Computed values

With PET-OMat-S (machine-learned potential), we obtain for CrMo₂Co₅ (Cmmm) a Hill-averaged shear modulus G_H of 111.5 GPa, a modulus of elasticity (Hill average) of 287.1 GPa, a Voigt-Reuss-Hill Poisson ratio ν_VRH of 0.288, a longitudinal acoustic velocity (polycrystalline average) of 6.265 km/s, a transverse acoustic velocity v_T in polycrystalline form of 3.417 km/s and an elastic Debye temperature θ_D of 499.6 K.